According to ωB97M-V//r2SCAN+rVV10, the reaction Al(OH)* + F* + H2O(g) → Al(OH)2* + HF(g) at a top Al atom (originally bonded to 3 F and 3 O) on fluorinated α-Al2O3 (0001) surface with an F coverage of 10.2 nm⁻² (in a rebuilt form of the surface, 1.37 nm² cell) (remark: not checked against measurements; the surface has many rebuilt forms, and lower ones may exist) has a reaction energy of ligand uptake of 0.07 eV. At the RPBE//r2SCAN+rVV10 level, the reaction Zr(acnac)2* + F* + Hacnac(g) → Zr(acnac)3* + HF(g) (acnac = 4-iminopent-2-en-2-olate) at a top Zr atom (originally bonded to 6 F; already out on the surface, 6.4 Å from its lattice site) on fluorinated monoclinic ZrO2(-111), with 18.0 F per nm² (in a rebuilt form of the surface, 1.33 nm² cell) (remark: not checked against measurements; crowded by its periodic images; includes a rearrangement of the surface; the last uptake includes an O atom's return to its site; the surface has many rebuilt forms, and lower ones may exist; the surface is metastable, as it has a lower form) shows a reaction energy of ligand uptake of 1.91 eV. According to rev-vdW-DF2//r2SCAN+rVV10, the reaction Hf(OiPr)3* + F* + iPrOH(g) → Hf(OiPr)4* + HF(g) at a top Hf atom (originally bonded to 6 F) on (100) HfF4 surface (1.52 nm² cell) (remark: not checked against measurements; a state may be metastable) has a reaction energy of ligand uptake of 0.10 eV. According to HSE06-D3(BJ)//r2SCAN+rVV10, the reaction Sc* + F* + Hacnac(g) → Sc(acnac)* + HF(g) (acnac = 4-iminopent-2-en-2-olate) at a top Sc atom (originally bonded to 5 F) on fivefold-coordinated site on ScF3(100) (1.62 nm² cell) (remark: not checked against measurements; includes a rearrangement of the surface) has a reaction energy of ligand uptake of -0.44 eV. At the HSE06-D3(BJ)//r2SCAN+rVV10 level, the reaction Ti* + iPrOH(g) → Ti(OiPr)* + H* (on O) at a top Ti atom (originally bonded to 5 O) on TiO2 (rutile, P4₂/mnm, clean (110) surface) (1.15 nm² cell) (remark: not checked against measurements; sensitive to the slab's thickness) shows a reaction energy of ligand uptake of -1.70 eV. According to ωB97M-V//r2SCAN+rVV10, the reaction Ga* + F* + Zn(C2H5)2(g) → Ga(C2H5)* + ZnF(C2H5)(g) at the added Ga atom (originally bonded to 6 F) on GaF3(01-12) with one added GaF3 unit (2.01 nm² cell) (remark: not checked against measurements) has a reaction energy of ligand uptake of -0.81 eV.